Computed values

compound  symmetry  case  theory  remark  result
Mg1 O4 Te1  P2/c  native magnesium interstitial  r²SCAN with HSE06 band edges  further charges may be stable  emission FWHM at 300 K for hole capture in charge state 0 0.64 eV
Ba1 N8 O1 Si6  Imm2  missing barium atom  r²SCAN with HSE06 band edges  -  unpaired electron count at charge -1 1; unpaired electron count at charge -2 0.00
(0001)-oriented C14 HfFe2 surface  P6_3/mmc  Hf-terminated, with Fe beneath and, on the other side, terminated by 3 Fe, with Hf beneath  r²SCAN  -  average surface energy of the two slab faces 2.60 J/m2; half the trace of the mean surface stress tensor (tensile positive) 1.3 N/m
(010)-oriented C3 Ca3 Cl2 surface  Cmcm  terminated by half a layer of Cl, with Cl beneath  r²SCAN  -  vertical relaxation of surface chlorine (negative towards the centre of the slab) -0.28 Å